Simulation summary

W5Si3 [I4/mcm], Si vacancy, the 8h Si site / LAK + defect scattering theory (remark: not checked against measurements; spin-orbit coupling would change it) / isotropic average of the dilute-limit defect resistivity per at.%: 25.4 μΩ cm per at.%
perovskite SrTiO3 with 1 La for Sr and 1 Al for Ti in 4 formula units, lowest arrangement found, (001) film at +2% biaxial strain, space group P1, pseudocubic axes a ≤ b / DFT-LDA (remark: the same calculation in r2SCAN+rVV10 missed its lab check; functionals disagree on how polar it is; for one orientation of the dopants; the cell is polar, so this may be a frozen ferroelectric's response; its symmetry isn't settled; r2SCAN+rVV10 missed a lab check of how strain shifts anatase's soft mode; omits the quantum motion that keeps real SrTiO3 non-polar) / frequency of the a-polarised soft phonon: 27 1/cm / soft-mode frequency ω_s in the b direction: 27 1/cm / c-axis soft-mode frequency: 137 1/cm / a-axis soft-mode contribution normalized to the a-axis ionic dielectric constant: 0.30 / fraction of the b-axis ionic permittivity due to the soft mode: 0.39 / soft-mode fraction of the ionic dielectric constant along c: 0.17
gas-phase ligand exchange between SiHCl3 and AlI3 to form SiCl3I and AlHI2 / transition-state theory with Eckart tunneling on PW6B95-D3(BJ)//ωB97X-D3(BJ) (remark: not checked against measurements) / decadic logarithm of the reaction rate constant in cm³ per molecule per second at 100 °C in the high-pressure limit: -26.5 / decadic logarithm of the reaction rate constant in cm³ per molecule per second at 200 °C in the high-pressure limit: -24.2 / decadic logarithm of the reaction rate constant in cm³ per molecule per second at 300 °C in the high-pressure limit: -22.7 / decadic logarithm of the reaction rate constant in cm³ per molecule per second at 400 °C in the high-pressure limit: -21.6
S in place of one Si atom 4.4 Å below the Si-terminated C54-TiSi2(111) surface, axes a < b < c / r2SCAN+rVV10 on rescaled rev-vdW-DF2 geometries (remark: the same calculation in rev-vdW-DF2 missed its lab check on pure metals; the clean surface is partly reconstructed) / substitution energy of S for Si (S referenced to gas-phase H2S minus H2, Si to solid Si): 0.08 eV